When LaPr$_{4}$GaH$_{4}$ (P$\bar{3}$m1) is calculated with DFT (PBEsol), the density is 6.01 g/cm³, the energy above competing phases is 159 meV/atom and the states at Fermi level is 0.91 per eV per atom.
When LiMnScTi$_{3}$O$_{8}$ (R3m) is calculated with r2SCAN meta-GGA, the density is 4.01 g/cm³, the energy above competing phases is 33 meV/atom and the cohesive energy is 6.33 eV/atom.
We ran r2SCAN+U on NiSiO$_{3}$ (R$\bar{3}$) and found that its density is 5.12 g/cm³ and its energy above competing phases is 90 meV/atom.
When Sc2AsSe (R-3m) is calculated with r2SCAN+rVV10, the density is 4.99 g/cm³, the energy above competing phases is 5 meV/atom, the cohesive energy is 5.32 eV/atom and the states at Fermi level is 0.41 per eV per atom.
When Mg$_{2}$HgAs$_{2}$ (Ibca) is calculated with r2SCAN+rVV10, the density is 5.47 g/cm³, the energy above competing phases is 103 meV/atom and the cohesive energy is 2.52 eV/atom.
When Ta$_{2}$ReRh (Fm$\bar{3}$m) is calculated with DFT-LDA, the density is 17.41 g/cm³, the energy above competing phases is 150 meV/atom and the states at Fermi level is 1.06 per eV per atom.
When CuVO2 (C2/m) is calculated with r2SCAN+U, the density is 5.38 g/cm³ and the energy above competing phases is 49 meV/atom.
When Ta$_{2}$Fe$_{3}$AlSb (R3m) is calculated with r2SCAN meta-GGA, the density is 10.99 g/cm³, the energy above competing phases is 95 meV/atom and the cohesive energy is 5.30 eV/atom.
Measurements on In11Sn5.5S22 (alloy) find a density of 4.98 g/cm³ (single crystal, experimental density). We ran r2SCAN meta-GGA on In$_{2}$SnS$_{4}$ (Fd$\bar{3}$m) and found that its density is 4.40 g/cm³, its energy above competing phases is 106 meV/atom and its cohesive energy is 3.42 eV/atom.
When Au$_{3}$Sn$_{2}$Ge$_{3}$As$_{6}$ (I$\bar{4}$3m) is calculated with r2SCAN meta-GGA, the density is 7.85 g/cm³ and the cohesive energy is 3.32 eV/atom.
Measurements on AgFeS2 (I-42d) find a density of 4.53 g/cm³ (chalcopyrite). When lenaite (AgFeS$_{2}$) is calculated with r2SCAN meta-GGA, the density is 4.55 g/cm³, the energy above competing phases is -30 meV/atom and the cohesive energy is 3.80 eV/atom.
We ran DFT-LDA on TiIrBe$_{2}$ (Fm$\bar{3}$m) and found that its density is 9.86 g/cm³, its energy above competing phases is 132 meV/atom and its states at Fermi level is 0.32 per eV per atom.
When LiInSb$_{2}$ (Pca2$_{1}$) is calculated with r2SCAN+rVV10, the density is 5.35 g/cm³ and the cohesive energy is 2.76 eV/atom.
We ran r2SCAN meta-GGA on Ra$_{6}$IrPt (R3) and found that its density is 6.55 g/cm³, its energy above competing phases is -2 meV/atom, its cohesive energy is 3.02 eV/atom and its states at Fermi level is 0.72 per eV per atom.
When CaLaO$_{2}$ (I4$_{1}$/amd) is calculated with r2SCAN meta-GGA, the density is 5.62 g/cm³, the energy above competing phases is 120 meV/atom, the cohesive energy is 5.95 eV/atom and the states at Fermi level is 0.31 per eV per atom.
We ran r2SCAN+rVV10 on Be$_{2}$PF (R$\bar{3}$m) and found that its density is 2.19 g/cm³, its energy above competing phases is 146 meV/atom and its cohesive energy is 4.43 eV/atom.